First-principles data

Q: What does r²SCAN give for TaVNi6 (space group Pmm2) (under biaxial strain of +3.6% in the (010) plane)?
A: The V/N is 12 A^3/atom.

Task: estimate the GGA-PBEsol result for Ta7In (space group Cmmm).
Answer: V/N 18 A^3/atom

Q: What does PET-OMat-S (machine-learned potential) give for Pt4CuZn3 (space group I4/mmm) (under biaxial strain of -1.5% in the (110) plane)?
A: The V/N is 14 A^3/atom.

Q: What does rev-vdW-DF2 give for WNb2S3Se3 (space group P3m1)?
A: The V/N is 20 A^3/atom.